DFT results

orthorhombic AgSn<sub>5</sub> (Cmmm) / PBEsol (remark: doubtful: it relaxed to a cell whose proportions differ from the given one's by over 8%) / DOS within ~0.2 eV of E<sub>F</sub>: 0.490 states/eV per atom
rhombohedral CaLaO<sub>6</sub>Ti<sub>2</sub> (R32), neutral Ca on the La site, calculated in a cell of 40 atoms / PBEsol+DMFT / maximum PM-phase persistent d-shell moment: 0.197 μ_B / largest instantaneous d-shell moment m<sub>inst</sub>: 1.248 μ_B
monoclinic Hf<sub>2</sub>S<sub>8</sub>VZr (P2/m) / rVV10 / DOS within ~0.4 eV of E<sub>F</sub>: 0.305 states/eV per atom / electron spin polarization in an energy window around E<sub>F</sub>: 76.04 % / largest local spin magnetic moment μ<sub>spin</sub>: 1.093 μ_B
tetragonal Ba<sub>2</sub>NbO<sub>6</sub>Ti (P4/mmm) / PBEsol / volume: 13 Å3/atom
stannite CdCu<sub>2</sub>SiTe<sub>4</sub> (I-42m), Sb replacing Cd, 1 of 4 replaced / r2SCAN (remark: doubtful) / net spin magnetization integrated over the cell: 0.185 μ_B / largest local spin magnetic moment μ<sub>spin</sub>: 0.066 μ_B
InS<sub>2</sub>Sc, (11-20) thin film, around 7 Å in thickness, indices relative to the ordered structure's axes, outermost S exchanged for Te / HSEsol / electron affinity χ: 3.7 eV
triclinic Pb<sub>7</sub>S<sub>4</sub>Se<sub>3</sub> (P1) / PBEsol / unit-cell edge length a: 4.248 Å / b: 4.248 Å / c-axis length: 21.07 Å
Pb7S2Se3Te2 (P-1), Sb substituting for Se (site 1 of 2), 1 in 6 / PBEsol / substitution energy E<sub>sub</sub>: 1.7 eV
NbAu2Ag (P4/mmm), (110) surface, 6.1 Å film / PBEsol / DOS within ~0.2 eV of E<sub>F</sub>: 0.670 states/eV per atom
orthorhombic HgLa<sub>2</sub>Pd<sub>4</sub>Zn<sub>3</sub> (C222) / r2SCAN / polycrystalline transverse sound velocity: 1.292 km/s / Debye temperature (elastic): 160.6 K
rhombohedral AlAs<sub>6</sub>In<sub>5</sub> (R3), neutral Cu interstitial, supercell size: 24 atoms, reference: pure elements / PET-MAD-S 1.6 (machine-learned potential) / formation energy: 1.2 eV
tetragonal CrHf<sub>2</sub>N<sub>3</sub>(001) (I4/mmm), 19.7 Å thick film / HSE06 / theoretical VBM–CBM gap: 0.0 eV
CuLaRuY, (110) thin film, film thickness ~7 Å / rev-vdW-DF2 / work function Φ: 3.4 eV
tetragonal AlCa<sub>2</sub>Ga<sub>3</sub>Pt<sub>4</sub> (P-4m2), neutral Pt-site vacancy (site 3 of 3), supercell size: 30 atoms, reference: pure elements / mBEEF (remark: doubtful: it includes the strain energy of another functional's geometry) / formation energy: 3.2 eV
tetragonal Ta<sub>2</sub>VW<sub>3</sub> (P4/mmm), neutral W-site vacancy (14-fold site), supercell size: 24 atoms, reference: pure elements / PBEsol (remark: doubtful) / formation energy: 3.5 eV
tetragonal Al<sub>4</sub>InSr<sub>2</sub>Zn<sub>3</sub> (P-4m2) / r²SCAN+D3(BJ) / DOS within ~0.4 eV of E<sub>F</sub>: 0.298 states/eV per atom
rhombohedral C<sub>3</sub>NbTa<sub>2</sub>W (R3m), Cr replacing Nb, 1 of 4 replaced / SCAN+rVV10 / DOS within ~0.4 eV of E<sub>F</sub>: 0.380 states/eV per atom / electron spin polarization in an energy window around E<sub>F</sub>: 3.94 % / net spin magnetization integrated over the cell: 1.853 μ_B / largest local spin magnetic moment μ<sub>spin</sub>: 2.360 μ_B
hexagonal Br<sub>6</sub>CsMn<sub>2</sub>Rb (P-6m2) / r²SCAN+rVV10 (remark: not the ground state) / magnetic moment per atom: 1.0 Bohr magnetons per atom
monoclinic AlCaMg (C2/m), neutral Al-site vacancy, calculated in a cell of 36 atoms / r²SCAN+D4 / DOS within ~0.4 eV of E<sub>F</sub>: 0.524 states/eV per atom
WC-type ruthenium monoboride, In replacing Ru, 1 of 18 replaced / PBEsol (remark: doubtful) / substitution energy E<sub>sub</sub>: 4.1 eV
orthorhombic Si<sub>8</sub>Ti<sub>7</sub>V (Pmmm), Ta replacing Ti (site 5 of 5), 1 of 14 replaced / vdW-DF-cx (remark: doubtful: it includes the strain energy of another functional's geometry) / substitution energy E<sub>sub</sub>: 0.7 eV
tetragonal GaGe<sub>2</sub>V<sub>5</sub> (I4/mcm) / PET-MAD-S 1.6 (machine-learned potential) / lowest optical phonon frequency at Γ (imaginary shown as negative): 77.63 cm⁻¹
triclinic Cs<sub>3</sub>F<sub>6</sub>Y (P-1), O replacing F (site 1 of 3), 1 of 18 replaced / HSE06 (remark: doubtful) / theoretical largest eigenvalue gap in the neighborhood of the Fermi level: 3.608 eV
zinc-blende cadmium(II) selenide, Al replacing Cd, 1 of 16 replaced / PBEsol / unit-cell edge length a: 6.083 Å / average distance from the dopant site to its 4 nearest neighbors: 2.443 Å / ΔV<sub>atom</sub>/V<sub>atom</sub>: -0.301 %
rhombohedral Ca<sub>2</sub>In<sub>7</sub>La<sub>4</sub>SnSr<sub>2</sub> (R-3m), far configuration / r²SCAN+SOC (remark: doubtful: it includes the strain energy of another functional's geometry) / E<sub>int</sub> of the pair (< 0 for attraction): -0.049 eV
chalcopyrite-type CuN<sub>2</sub>P, B replacing P, 1 of 8 replaced / SOGGA11 / net spin magnetization integrated over the cell: 2 μ_B / largest local spin magnetic moment μ<sub>spin</sub>: 0.229 μ_B
tetragonal Si<sub>2</sub>Ti<sub>2</sub>V (P4/mbm) / PBEsol+SOC / DOS within ~0.2 eV of E<sub>F</sub>: 0.549 states/eV per atom
orthorhombic CoNb(010) (Pnma), 4.0 Å thick film / r2SCAN / work function Φ: 4.5 eV
monoclinic CsHgNaS<sub>2</sub> (C2/m), neutral H interstitial, calculated in a cell of 30 atoms / r²SCAN+rVV10 / net spin magnetization integrated over the cell: 1 μ_B / largest local spin magnetic moment μ<sub>spin</sub>: 0.258 μ_B
rhombohedral CN<sub>4</sub>Y<sub>5</sub>(11-20) (R-3m), 6.9 Å thick film / PET-OMat-S (machine-learned potential) / surface energy: 1.8 J m⁻²
hexagonal SnTi<sub>2</sub> (P6<sub>3</sub>/mmc), Lu replacing Sn, 1 of 12 replaced / HSE06 / DOS within ~0.4 eV of E<sub>F</sub>: 0.484 states/eV per atom
tetragonal SbScSe(110) (P4/nmm), 5.4 Å thick film / LDA / work function Φ: 3.7 eV